According to r²SCAN+rVV10, a single Rh atom on unsupported monolayer hexagonal BN with one B vacancy at 2% equibiaxial tensile strain (remark: not checked against measurements; leaving the opening costs more) has a through-plane migration barrier across the sheet from the landing site of 2.09 eV.

According to B2GP-PLYP-D3(BJ)//ωB97X-D3(BJ), dissociative electron ionisation of an isolated SiCl3(NH2) molecule into SiCl2(NH2)⁺, atomic chlorine and 2 outgoing electrons (remark: not checked against measurements) has a 0 K thermochemical threshold energy of 11.64 eV.

According to r2SCAN meta-GGA, tetragonal (P42/nmc) ZrO2 with Sn on 3.12% of the cation sites and uncompensated vacancies on 1.56% of the O sites (stress-free, one quasi-random Zr31SnO63 cell) (remark: not checked against measurements) has a shortest edge length of the pseudo-cubic unit cell of 5.095 Å, a length of the middle pseudocubic axis of 5.095 Å and a max(a_pc, b_pc, c_pc) of 5.233 Å.

At the RPBE//rev-vdW-DF2 level, SiCl3F(a) → SiCl2F(a) + Cl(a) on the Si-terminated (111) face of TiSi2, Strukturbericht C54 shows an E_TS − E(gas-phase reactant) of 1.11 eV.

According to r2SCAN meta-GGA, an O atom (bonded to 1 In, 1 Ga and 1 Zn at 1.88 to 2.22 Å) in amorphous InGaZnO4 of low density (5.24 g/cm³) (defect-free, quenched sample 1) (remark: such values missed their lab check; a learned potential made the glass; the sign means little, as η is near 1) has a ¹⁷O QCC (C_Q) of -5.33 MHz and a η (EFG) of 0.90.

According to DFT (PBEsol), wurtzite GaN alloyed with Nd at 16.7% of the cation sites (stress-free, Ga40Nd8N48 SQS supercell, one configuration, monodomain) (remark: not checked against measurements) has a piezoelectric tensor component e33 of 1.07 C/m², a piezoelectric tensor component e31 of -0.55 C/m², a piezoelectric tensor component e15 of -0.38 C/m² and an effective thin-film piezoelectric coefficient e31,f of -0.96 C/m².

At the r²SCAN-D4//ωB97X-D3(BJ) level, the gas-phase dissociative ionization e⁻ + WF5(OSiMe3) → WF4(OSiMe3) + F⁺ + 2 e⁻ (remark: not checked against measurements) shows a 0 K thermochemical threshold energy of 22.93 eV.

At the ωB97M-V//ωB97X-D3(BJ) level, the gas-phase dissociation SnCl4(NCMe)⁺ → SnCl4 + MeCN⁺ (NCMe: acetonitrile) (remark: not checked against measurements) shows a dissociation energy (T = 0 K) of 2.38 eV.

At the PBEsol + Landauer transport level, the oxygen impurity in the Σ = 5 (001) twist grain boundary of bcc molybdenum (interstitial solute, N/A = 2.01 nm⁻²) (remark: the same calculation in r2SCAN missed its lab check on pure metals' clean boundaries; may not be converged) shows an increase in resistance-area product over the clean boundary of 0.27 fΩ m², a RA of 1.34 fΩ m², an average probability of electron reflection of 63.0 % and a Landauer conductance per unit area of 0.4713 ×10¹⁵ S/m².

According to rev-vdW-DF2, GeH4 adsorbate on the clean (111) surface of aluminum (undissociated, 0.91 molecules/nm²) (remark: the same calculation in r2SCAN+rVV10 missed its lab check) has an E_ad (negative values indicate attraction to the surface) of -0.21 eV.

At the r²SCAN+rVV10 level, polar orthorhombic (Pca21) Hf0.5Zr0.5O2 with W on 12.5% of the cation sites and compensating vacancies on 6.25% of the cation sites (stress-free, one quasi-random Zr14Hf12W4O64 cell) (remark: not checked against measurements; the polar phase is strongly distorted; uncertain, as one strain is very soft) shows an arithmetic mean of the Voigt and Reuss bulk moduli of 155 GPa and a Hill-averaged shear modulus of 68 GPa.

According to DFT (PBEsol), S substituting for Ni at the metastable form of the coincidence interface of Si-terminated NiSi2(111) with O-terminated α-quartz SiO2(0001) (one solute atom per 0.88 nm², matched at 7:4 surface cells, rotated by 19.1°, SiO2 strained by 2.4% and 2.4%) (remark: not checked against measurements; an idealized interface, with no sites tried inside the SiO2; the partner has distorted; the clean interface may be only metastable; the solute relaxes over 1 Å off that site) has a solute binding energy at the most stable site relative to a substitutional site in bulk NiSi2, negative if bound of -3.58 eV.

According to TASK on r²SCAN+rVV10 geometries, a shorted capacitor of polar (Pca21) ZrO2 (001) between Ta(110) electrodes (8 cation planes thick, bcc Ta strained to fit the film, abrupt single-domain model, polarization counted from cubic fluorite) (remark: the same calculation in r2SCAN+rVV10 missed its lab check; includes any change in the interface's bonding) has a Φ_n(P away from electrode) − Φ_n(P toward electrode) of -0.27 eV.

According to r²SCAN+rVV10//rev-vdW-DF2, the transfer of one I atom from adsorbed Al(Me-amd)I2 to the Al/Co-terminated CoAl(110) surface to give adsorbed Al(Me-amd)I (Me-amd: N,N'-dimethylacetamidinate) (remark: the same calculation in rev-vdW-DF2 missed its lab check; the slab's lower magnetic state isn't used) has an E_TS − E(gas-phase reactant) of -3.64 eV.

At the rev-vdW-DF2 level, the transition state of nitrogen in-diffusion at the Ni–Si-terminated NiSi(111) surface (axes b < a < c, the most weakly bound atom of an adsorbed layer of 10.4 N atoms/nm² (8 per cell), with the others left on the surface, between its most stable site up to 2.15 Å deep and that 2.15 to 4.3 Å deep) (remark: a whole plane shifted sideways, so it may depend on the slab's size) shows a Δz of N from the topmost clean-surface atoms (positive outward) of -2.89 Å, a shortest d(N–Si) of 1.80 Å, a shortest d(N–Ni) of 1.97 Å, a minimum separation between this N and the remaining N adatoms of 3.21 Å and a q_Bader(N) of -1.81 e.

According to DFT (PBEsol), polar orthorhombic Hf0.5Zr0.5O2 (space group 29) with cation-site Cd at 3.12% and compensating O vacancies on 1.56% of the O sublattice (0 GPa, one Zr16Hf15CdO63 quasirandom supercell, lowest of the unconstrained ferroelectric switching paths found, 32 formula units) (remark: not checked against measurements) has a transition-state energy for polarization switching, relative to the initial polar state of 43.8 meV per formula unit.

At the DFT (PBEsol) level, interstitial Cu in rutile SnO2 in P42/mnm (in the lowest form on its migration path) (remark: not checked against measurements) shows a minimum principal component of the elastic dipole tensor, charge state +1, Fermi level at the valence band maximum (positive for expansion) of 9.8 eV, an intermediate principal value of the elastic dipole tensor (positive = expansive) for charge state +1, Fermi level at the VBM of 11.1 eV and a highest principal component of the elastic dipole tensor, P_max (charge state +1, Fermi level at the valence band maximum, positive for expansion of the host) of 15.7 eV.

At the HSE06-D3(BJ) on r²SCAN+rVV10 geometries level, an R-type WSe2 homobilayer midway between the AbA BcB and AbA CaC registries (1 GPa pressure applied perpendicular to the layers, first letter is the lowest site, anion sites in capitals) (remark: not checked against measurements; sensitive to the layer spacing, which this method didn't relax) shows a relative stacking enthalpy (AbA BcB set to zero) of 36.41 meV per unit cell.

According to HSE06-D3(BJ)//r²SCAN+rVV10, the etch step (*Ge)2(*GeH)SiH + H(g) → (*Ge)(*GeH)SiH2 + *Ge• (H• breaking the Si-Ge back bond, from the Si side; Ge in place of three of the site's Si neighbours) on Si(100)-(2×1) slab fully H-capped at the dimers, one H per dimer atom (1.18 nm² surface cell) (remark: not checked against measurements) has a reaction energy relative to the separated reactants of -1.07 eV.

At the rev-vdW-DF2 level, SnCl4 adsorbate on the clean (111) surface of copper (coverage 1.14 per nm², reacted: split into SnCl2 (on Cu) and 2 × Cl (on Cu), 2 Sn-Cl bonds opened) shows a shortest Sn-Cu bond length between adsorbate and surface of 2.72 Å.

According to B3LYP-D4/C-PCM with no outer waters, the [Zn(C2O4)(H2O)4] species in an aqueous medium (octahedral, singlet, ligand bound by 2 carboxyl O; ligand, in any protonation state: oxalate) has a largest harmonic vibrational wave number ν̃ of 3828 1/cm.

At the B3LYP-D4/C-PCM level, the first transition state in the aqueous cleavage of the Al-N bond of [Al(OH)3-NH2]⁻ (a cluster model of AlN in an alkali) by F⁻ (3 further explicit waters, etchant at 1 mol/L, a path on which the metal first binds the new group; at this point: Al-F forms) (remark: continuum solvation is poor at so high a charge) shows an internuclear distance of the scissile Al–N bond to the leaving group of 2.078 Å, an absolute value of the imaginary frequency of 144 1/cm, a bond-forming Al–F distance of 2.406 Å and an angle between the incoming and leaving groups at the reaction center of 79 deg.

According to r²SCAN+rVV10, the removal of one surface atom as SiF4(g) on reconstruction of the clean β-phase Si3N4 (0001) face, with 2.7 N removed per nm² and 3 F put in place of each (1.50 nm² surface cell) (remark: not checked against measurements; a rebuilt layer, which a real surface needn't reach; an upper bound; this coverage is unstable against its neighbours, or a lower structure was missed) has a removal energy of the most easily removed site found, with surface species providing any ligands of 5.67 eV.

According to rev-vdW-DF2, CH3CH(CH3)N adsorbed on Al-terminated θ-CuAl2(001) has a Bader charge on the adsorbate (net) of -1.66 e, a Δφ on adsorption at 1.46 nm² per adsorbate of -0.32 eV and a highest harmonic wavenumber of the adsorbate of 3008 1/cm.